DFT-LDA gives PbBiO2Cl (space group Cmcm) a minimum optical phonon frequency ω_min at the Γ point (imaginary modes negative) of 72.97 1/cm. DFT (PBE) gives a freestanding sheet of BiSbSe3 a minimum optical phonon frequency ω_min at the Γ point (imaginary modes negative) of 42.86 1/cm. PET-OMat-S (machine-learned potential) gives SnP3 (space group R-3m, No. 166) a minimum optical phonon frequency ω_min at the Γ point (imaginary modes negative) of 70.10 1/cm. SCAN predicts that AuAl (space group Fd-3m, No. 227) has a minimum optical phonon frequency ω_min at the Γ point (imaginary modes negative) of 47.43 1/cm. MEAM (force field) gives hcp Ti (+2.4% biaxial strain in the (0001) plane) a minimum optical phonon frequency ω_min at the Γ point (imaginary modes negative) of 177.1 1/cm. CHGNet 0.3.0 (machine-learned potential) predicts that GaBAs2 (space group R3m, No. 160) (+1% biaxial strain in the (10-10) plane) has a minimum optical phonon frequency ω_min at the Γ point (imaginary modes negative) of -30.02 1/cm. PET-MAD-S 1.6 (machine-learned potential) gives YIn2N3 (space group P-3m1, No. 164) a minimum optical phonon frequency ω_min at the Γ point (imaginary modes negative) of 103.4 1/cm. rSCAN gives a freestanding sheet of PtS2 (+2.4% biaxial strain in its plane) a minimum optical phonon frequency ω_min at the Γ point (imaginary modes negative) of 291.3 1/cm. SevenNet-0 (machine-learned potential) predicts that PbZn2Ge2 (space group I4/mmm, No. 139) has a minimum optical phonon frequency ω_min at the Γ point (imaginary modes negative) of -45.95 1/cm. PET-OMAD-S (machine-learned potential) predicts that Cd5ZnS5Se (space group P3m1, No. 156) has a minimum optical phonon frequency ω_min at the Γ point (imaginary modes negative) of 24.33 1/cm. PET-OMat-S (machine-learned potential) predicts that PdNiGeSi (space group Pm) has a minimum optical phonon frequency ω_min at the Γ point (imaginary modes negative) of 65.50 1/cm. Tersoff (force field) predicts that ordered Si0.375Ge0.625 (space group P-43m, No. 215) (-0.5% biaxial strain in the (001) plane) has a minimum optical phonon frequency ω_min at the Γ point (imaginary modes negative) of 168.8 1/cm. PET-OMat-S (machine-learned potential) gives LuTaO4 (space group P-4m2, No. 115) (at 6 GPa) a minimum optical phonon frequency ω_min at the Γ point (imaginary modes negative) of -127.8 1/cm. PET-OMat-S (machine-learned potential) predicts that Sc5YN6 (space group C2/m) has a minimum optical phonon frequency ω_min at the Γ point (imaginary modes negative) of 154.8 1/cm. PET-OMat-S (machine-learned potential) predicts that RuGe2 (space group Fm-3m) (on the lattice of RuCu2) has a minimum optical phonon frequency ω_min at the Γ point (imaginary modes negative) of 211.3 1/cm. DFT (PBEsol) predicts that HfTaC2 (space group P4/mmm, No. 123) has a minimum optical phonon frequency ω_min at the Γ point (imaginary modes negative) of 165.1 1/cm. DFT-LDA predicts that cubic Ag2O (space group Pn-3m, No. 224) has a minimum optical phonon frequency ω_min at the Γ point (imaginary modes negative) of 30.68 1/cm. PET-OMat-S (machine-learned potential) predicts that Ni3Ru2Al3 (space group Pmm2, No. 25) has a minimum optical phonon frequency ω_min at the Γ point (imaginary modes negative) of 127.8 1/cm. DFT (PBEsol) gives ordered Ge0.5Si0.5O2 (space group Cmmm, No. 65) (-2% uniaxial strain along [001]) a minimum optical phonon frequency ω_min at the Γ point (imaginary modes negative) of 167.3 1/cm. PET-OMat-S (machine-learned potential) predicts that Hg5SSe3Te (space group Imm2, No. 44) has a minimum optical phonon frequency ω_min at the Γ point (imaginary modes negative) of 16.27 1/cm. MEAM (force field) predicts that rock-salt TiC (+2% uniaxial strain along [001], other dimensions held) has a minimum optical phonon frequency ω_min at the Γ point (imaginary modes negative) of 664.1 1/cm. SevenNet-l3i5 (machine-learned potential) predicts that MgFeO2 (space group P4/mmm, No. 123) has a minimum optical phonon frequency ω_min at the Γ point (imaginary modes negative) of -254.2 1/cm. DFT (PBEsol) predicts that β-SiC (+0.5% biaxial strain in the (001) plane) has a minimum optical phonon frequency ω_min at the Γ point (imaginary modes negative) of 779.8 1/cm. PET-OMat-S (machine-learned potential) gives ZrSi3O8 (space group Cmmm, No. 65) a minimum optical phonon frequency ω_min at the Γ point (imaginary modes negative) of -79.35 1/cm.